DFT results

Within MS1, a (101)-oriented surface of rhodium silicide Rh<sub>3</sub>Si [I4/mcm] (slab thickness = 4.3 Å) is found to have a mean density of states in a window of roughly ±0.2 eV centred on E<sub>F</sub> of 1.145 states/eV per atom. the Sr-Ca-Zn compound Sr<sub>3</sub>CaZn<sub>2</sub> [P4/mmm] was studied in optB88-vdW, where its mean density of states in a window of roughly ±0.2 eV centred on E<sub>F</sub> equals 0.678 states/eV per atom. Within r²SCAN, a (110)-oriented surface of Ca-La-Ni compound CaLa<sub>2</sub>Ni<sub>2</sub> [Cmmm] (slab thickness = 12.1 Å) is found to have a mean density of states in a window of roughly ±0.2 eV centred on E<sub>F</sub> of 1.009 states/eV per atom. The (010) surface of TiMoAl2 [Imm2] (6.3 Å film) was studied in GGA-PBEsol (remark: doubtful: the average over energy may be far from the value at the Fermi level itself, and can even change the other way), where its mean density of states in a window of roughly ±0.2 eV centred on E<sub>F</sub> equals 0.749 states/eV per atom. Within vdW-DF-cx, the (11-20) surface of TiNiAl2 [P3m1] (8.4 Å film) is found to have a mean density of states in a window of roughly ±0.2 eV centred on E<sub>F</sub> of 0.782 states/eV per atom. The (010) surface of TaRh6Pt5 [Cmmm] (11.6 Å film) was studied in r²SCAN, where its mean density of states in a window of roughly ±0.2 eV centred on E<sub>F</sub> equals 1.181 states/eV per atom. Within r2SCAN+D3(BJ)-ATM, the (110) surface of NbMo3 [Fm-3m] (11.2 Å film) (remark: doubtful) is found to have a mean density of states in a window of roughly ±0.2 eV centred on E<sub>F</sub> of 0.707 states/eV per atom. A (010)-oriented surface of orthorhombic PW (slab thickness = 8.1 Å) was studied in r²SCAN, where its mean density of states in a window of roughly ±0.2 eV centred on E<sub>F</sub> equals 0.585 states/eV per atom. Within HSE12, a (010) film of Au6Ag5Sn (about 9 Å thick ({11-20} on the underlying hexagonal axes), with Li for the outermost Ag) is found to have a mean density of states in a window of roughly ±0.2 eV centred on E<sub>F</sub> of 0.273 states/eV per atom. Within GGA-PBEsol, a (101)-oriented surface of barium ruthenium phosphide BaRuP [P4/nmm] (slab thickness = 11.2 Å) is found to have a mean density of states in a window of roughly ±0.2 eV centred on E<sub>F</sub> of 0.774 states/eV per atom. Within HSE06, the Sr-Pd-Sn-Bi compound Sr<sub>3</sub>PdSn<sub>3</sub>Bi<sub>2</sub> [P-62m] is found to have a mean density of states in a window of roughly ±0.2 eV centred on E<sub>F</sub> of 0.387 states/eV per atom. Within GGA-PBEsol, a (100)-oriented surface of Fe-Co-Ni compound Fe<sub>2</sub>CoNi<sub>3</sub> [Cmmm] (slab thickness = 3.5 Å) is found to have a mean density of states in a window of roughly ±0.2 eV centred on E<sub>F</sub> of 1.050 states/eV per atom, a spin polarization P close to the Fermi level of -57.22 % and a highest spin magnetic moment among all atomic sites of 2.884 μB. Within MGGAC, a (110)-oriented surface of BC<sub>3</sub>Sc<sub>3</sub> [P4/mmm] (slab thickness = 11.7 Å) is found to have a mean density of states in a window of roughly ±0.2 eV centred on E<sub>F</sub> of 0.136 states/eV per atom. The (101) surface of PtSi [I4/mcm] (8.0 Å film) was studied in MS-PBEl, where its mean density of states in a window of roughly ±0.2 eV centred on E<sub>F</sub> equals 0.467 states/eV per atom. A (100)-oriented surface of Ta-Nb compound Ta<sub>7</sub>Nb [I4/mmm] (slab thickness = 4.6 Å) was studied in GGA-PBEsol, where its mean density of states in a window of roughly ±0.2 eV centred on E<sub>F</sub> equals 1.402 states/eV per atom. A (110)-oriented surface of Pt-Ni compound Pt<sub>5</sub>Ni<sub>4</sub> [I4/mmm] (slab thickness = 5.7 Å) was studied in r²SCAN, where its mean density of states in a window of roughly ±0.2 eV centred on E<sub>F</sub> equals 1.175 states/eV per atom, its spin polarization P close to the Fermi level equals -57.24 % and its highest spin magnetic moment among all atomic sites equals 1.050 μB. A (10-10)-oriented surface of Ta-Ag-Al compound Ta<sub>2</sub>AgAl<sub>3</sub> [P6<sub>3</sub>/mmc] (slab thickness = 13.4 Å) was studied in r2SCAN+SOC, where its mean density of states in a window of roughly ±0.2 eV centred on E<sub>F</sub> equals 0.328 states/eV per atom. A (100)-oriented surface of manganese copper sulfide MnCu<sub>4</sub>S<sub>5</sub> [I-4] (slab thickness = 4.0 Å) was studied in BEEF-vdW, where its mean density of states in a window of roughly ±0.2 eV centred on E<sub>F</sub> equals 0.420 states/eV per atom, its spin polarization P close to the Fermi level equals 15.52 % and its highest spin magnetic moment among all atomic sites equals 1.856 μB. Within vdW-DF-C09, the (11-20) surface of SrMgPd2 [R-3m] (6.8 Å film) is found to have a mean density of states in a window of roughly ±0.2 eV centred on E<sub>F</sub> of 0.496 states/eV per atom. Within r2SCAN+SOC, Ir7Rh2 [P-31m] is found to have a mean density of states in a window of roughly ±0.2 eV centred on E<sub>F</sub> of 0.965 states/eV per atom. Within r²SCAN, a (110)-oriented surface of Nb-In compound Nb<sub>8</sub>In [I4/mmm] (slab thickness = 13.9 Å) is found to have a mean density of states in a window of roughly ±0.2 eV centred on E<sub>F</sub> of 1.083 states/eV per atom. A (10-10)-oriented surface of Y-Ag-Sn compound YAgSn [P6<sub>3</sub>mc] (slab thickness = 4.0 Å) was studied in WC, where its mean density of states in a window of roughly ±0.2 eV centred on E<sub>F</sub> equals 0.877 states/eV per atom. Within WC, the Nb-Cr compound Nb<sub>3</sub>Cr [Fm-3m] is found to have a mean density of states in a window of roughly ±0.2 eV centred on E<sub>F</sub> of 1.283 states/eV per atom and an average v<sub>F</sub> of 4.783 10⁵ m/s. Within vdW-DF3-opt2, the La-Zn compound La<sub>3</sub>Zn<sub>2</sub> [I4/mmm] is found to have a mean density of states in a window of roughly ±0.2 eV centred on E<sub>F</sub> of 1.057 states/eV per atom.